CdZnCuTi (space group Pmmm, orthorhombic) / DFT (r2SCAN) / wavenumber of the lowest-lying optical phonon at the Brillouin zone centre (negative if imaginary) 44.34 cm^-1
PbAgRbF6 (space group P312, trigonal) / AM05 / computed band gap Eg 0.92 eV